Simulation summary

r2SCAN+rVV10 predicts that a (010)-oriented surface of Ti2MnNiSi2 (Pmn21) has an E$_{surf}$ of 2.82 J m-2.
r2SCAN predicts that a (112)-oriented surface of monoclinic MoLaN$_3$ (Cm, #8) has an E$_{surf}$ of 1.20 J m-2.
r2SCAN+rVV10 predicts that the (120) surface of HgZnS2 (Pna21) has an E$_{surf}$ of 0.46 J m-2.
r2SCAN+rVV10 predicts that a (001)-oriented surface of tetragonal FeCsTe$_2$ (I$\bar{4}$m2, #119) has an E$_{surf}$ of 0.39 J m-2.